Simulation summary

According to r2SCAN+rVV10, tetragonal MgGa2Se4 (I-42m) has a main component Vzz of the EFG tensor at Mg of -0.53 ×10²¹ V/m², a Mg quadrupolar asymmetry parameter ηQ of 0.00, an absolute value of the nuclear quadrupole coupling constant of magnesium of 2.55 MHz, a highest NQR transition frequency for Mg of 0.764 MHz, a main component Vzz of the EFG tensor at Ga of 0.166 ×10²¹ V/m² and a Ga quadrupolar asymmetry parameter ηQ of 0.00.
According to r2SCAN+rVV10, rhombohedral SrAg2MgCl6 (R3) has a main component Vzz of the EFG tensor at Sr of 0.72 ×10²¹ V/m², a Sr quadrupolar asymmetry parameter ηQ of 0.00, an absolute value of the nuclear quadrupole coupling constant of strontium of 5.31 MHz, a highest NQR transition frequency for Sr of 0.885 MHz, a main component Vzz of the EFG tensor at Mg of -0.009 ×10²¹ V/m² and a Mg quadrupolar asymmetry parameter ηQ of 0.00.
According to r2SCAN meta-GGA, tetragonal Rh3PdAl4 (P4/mmm) has a main component Vzz of the EFG tensor at Pd of 0.68 ×10²¹ V/m², a Pd quadrupolar asymmetry parameter ηQ of 0.00, an absolute value of the nuclear quadrupole coupling constant of palladium of 10.9 MHz and a highest NQR transition frequency for Pd of 3.26 MHz.
At the r2SCAN meta-GGA level, tetragonal Ce2CdN2Se2 (P42/nmc) shows a main component Vzz of the EFG tensor at Ce of 14.8 ×10²¹ V/m², a Ce quadrupolar asymmetry parameter ηQ of 0.04, a main component Vzz of the EFG tensor at Cd of -4.67 ×10²¹ V/m², a Cd quadrupolar asymmetry parameter ηQ of 0.00, a main component Vzz of the EFG tensor at N of 0.43 ×10²¹ V/m² and a N quadrupolar asymmetry parameter ηQ of 0.18.
According to r2SCAN+rVV10, orthorhombic RbAg2CuBr4 (Pmn21) has a main component Vzz of the EFG tensor at Cu of -1.23 ×10²¹ V/m², a Cu quadrupolar asymmetry parameter ηQ of 0.28, an absolute value of the nuclear quadrupole coupling constant of copper of 6.55 MHz and a highest NQR transition frequency for Cu of 3.32 MHz.
At the r2SCAN meta-GGA level, tetragonal EuPt2As2 (P4/nmm) shows a main component Vzz of the EFG tensor at Eu of -1.43 ×10²¹ V/m², a Eu quadrupolar asymmetry parameter ηQ of 0.06, an absolute value of the nuclear quadrupole coupling constant of europium of 31.3 MHz and a highest NQR transition frequency for Eu of 9.38 MHz.
At the r2SCAN meta-GGA level, ZnAl2S4 (P-42m) shows a main component Vzz of the EFG tensor at Zn of -1.61 ×10²¹ V/m², a Zn quadrupolar asymmetry parameter ηQ of 0.00, an absolute value of the nuclear quadrupole coupling constant of zinc of 4.74 MHz, a highest NQR transition frequency for Zn of 1.42 MHz, a main component Vzz of the EFG tensor at Al of 0.35 ×10²¹ V/m² and an Al quadrupolar asymmetry parameter ηQ of 0.17.
According to r2SCAN meta-GGA, tetragonal HoRh2B2C (I4/mmm) has a main component Vzz of the EFG tensor at C of -2.79 ×10²¹ V/m² and a C quadrupolar asymmetry parameter ηQ of 0.00.